First-principles data

Formula & Case & Functional & Remark & E$_{rel}$ w.r.t. monoclinic P21/c bulk and H$_{2}$O(g) at 0 K [meV per cation] \\
\hline
a free-standing (001) film of 2 cation layers cut from monoclinic (P21/c) HfO2 & with 2 H2O taken up on each face per 26 Å² cell & PBEsol on r2SCAN+rVV10 geometries & not checked against measurements & -116.4 \\
freestanding (111)-oriented monoclinic Hf$_{0.5}$Zr$_{0.5}$O$_{2}$ (P21/c) thin film with a thickness of 5 cation layers & Hf and Zr in alternate planes, with 1 H2O taken up on each face per 49 Å² cell & LDA on r2SCAN+rVV10 geometries & not checked against measurements & 277.2 \\
freestanding (-111)-oriented monoclinic ZrO$_{2}$ (P21/c) thin film with a thickness of 5 cation layers & with 6 H2O taken up on each face per 44 Å² cell & PBEsol on r2SCAN+rVV10 geometries & not checked against measurements & -267.6 \\